DFT results

LDA gives Ag2ZnSiSe3S [P1] a formation energy referenced to the I-4 phases of Ag2ZnSiSe4 and Ag2ZnSiS4 of 2.232 meV atom⁻¹.